At the PBEsol level, SnSi3 [Imm2] (on the lattice of GeSi3) (remark: doubtful) shows a DOS near EF (about ±0.2 eV) of 0.059 states/eV per atom.

At the PW91 level, CoPtB [Ima2, orthorhombic] (constrained to the CoNiB lattice) shows a DOS near EF (about ±0.2 eV) of 0.657 states/eV per atom.

At the LAK level, W2TaSi6 [C2/m, monoclinic] shows a DOS near EF (about ±0.2 eV) of 0.231 states/eV per atom.

At the r²SCAN level, Li6CSe [P-6m2] shows a DOS near EF (about ±0.2 eV) of 0.084 states/eV per atom.

According to PBE, RhTe2 [Pnnm, orthorhombic] (remark: doubtful: the average over energy may be far from the value at the Fermi level itself, and can even change the other way) has a DOS near EF (about ±0.2 eV) of 0.769 states/eV per atom.

According to LDA (VWN), AuF [Fm-3m] has a DOS near EF (about ±0.2 eV) of 0.826 states/eV per atom and an average Fermi velocity of 2.652 10⁵ m/s.

At the LDA (VWN) level, a 2D form of NbMoS4 shows a DOS near EF (about ±0.2 eV) of 0.498 states/eV per atom.

At the TPSS level, NiSb [F-43m, cubic] shows a DOS near EF (about ±0.2 eV) of 0.816 states/eV per atom, an average Fermi velocity of 6.982 10⁵ m/s and a ΔE relative to P63/mmc of 572.0 meV/atom.

According to PBEsol, Cu7Al [R-3m, rhombohedral] ((11-20) biaxial strain, ε = -1.6%) has a DOS near EF (about ±0.2 eV) of 0.295 states/eV per atom, a strain energy of 4.890 meV/atom and a mean in-plane normal stress in the tension-positive convention of -3.956 GPa.

At the PBE level, Ni3Ag3Sn2 [Pmm2] (+1% biaxial strain in the (010) plane) shows a DOS near EF (about ±0.2 eV) of 0.628 states/eV per atom.

At the PBE level, B20 NiSi [P213, cubic] ([111] axis strained by -4.5%, remaining dimensions unchanged) (remark: doubtful: the k-mesh, or the interpolation on it, may be too coarse) shows a DOS near EF (about ±0.2 eV) of 0.323 states/eV per atom.

According to rev-vdW-DF2, Hf4CN3 [Cmmm] (-0.5% biaxial strain in the (001) plane) has a DOS near EF (about ±0.2 eV) of 0.266 states/eV per atom.

According to AM05, YAg2 [I4/mmm, tetragonal] (strained +0.75% in shear between [110] and [001]) has a DOS near EF (about ±0.2 eV) of 0.428 states/eV per atom and an average Fermi velocity of 5.576 10⁵ m/s.

At the PBE level, YMn2Ge2C [P4/mmm, tetragonal] shows a DOS near EF (about ±0.2 eV) of 0.629 states/eV per atom, a spin polarization near EF of -21.10 % and a maximum spin magnetic moment on a single atom of 0.665 μ_B.

According to LDA, CaF2-type CoSi2 has a DOS near EF (about ±0.2 eV) of 0.332 states/eV per atom, an average Fermi velocity of 7.654 10⁵ m/s, an arithmetic mean of the Voigt and Reuss shear moduli of 76.05 GPa, a VRH Young's modulus of 202.7 GPa, a second-order elastic constant C11 of 273.3 GPa and a second-order elastic constant C12 of 166.5 GPa. In the lab, CoSi2 (Fm-3m) shows a Young's modulus of 160 GPa, a C11 of 225 GPa (single crystal, 298 K, ultrasonic) and a C12 of 138 GPa (single crystal, 298 K, ultrasonic).

At the RPBE level, RuNiAl2 [P4/mmm, tetragonal] ((110) biaxial strain, ε = -1%) shows a DOS near EF (about ±0.2 eV) of 0.358 states/eV per atom, an average Fermi velocity of 5.191 10⁵ m/s, a strain energy of 2.959 meV/atom and a mean in-plane normal stress in the tension-positive convention of -3.789 GPa.

At the TPSS level, Ca7La [P-6m2, hexagonal] ((0001) biaxial strain, ε = -2%) shows a DOS near EF (about ±0.2 eV) of 1.474 states/eV per atom.

According to r²SCAN, CuAl7 [C2/m, monoclinic] ((001) biaxial strain, ε = -3.6%) has a DOS near EF (about ±0.2 eV) of 0.335 states/eV per atom and a mean in-plane normal stress in the tension-positive convention of -7.328 GPa.

According to PBE, NbSiC2 [R3m, rhombohedral] has a DOS near EF (about ±0.2 eV) of 0.469 states/eV per atom and an average Fermi velocity of 3.320 10⁵ m/s.

At the LDA level, AlVAs2I2 [Cm, monoclinic] (uniaxially strained by -4.5% along [010]) shows a DOS near EF (about ±0.2 eV) of 0.512 states/eV per atom and a maximum spin magnetic moment on a single atom of 0.000 μ_B.

At the WC level, Na2TiMoO6 [P4/mmm] shows a DOS near EF (about ±0.2 eV) of 0.084 states/eV per atom.

According to PBEsol, Ti3PdSi4 [Pm] (+2% biaxial strain in the (001) plane, other dimensions held) has a DOS near EF (about ±0.2 eV) of 0.703 states/eV per atom, a strain energy of 12.05 meV/atom and a mean in-plane normal stress in the tension-positive convention of 6.597 GPa.

According to vdW-DF-cx, LiZr2S4 [C2/m, monoclinic] (-3.6% (100) biaxial strain, out-of-plane dimension fixed) has a DOS near EF (about ±0.2 eV) of 0.288 states/eV per atom.

According to WC, delta-TaN has a DOS near EF (about ±0.2 eV) of 0.408 states/eV per atom.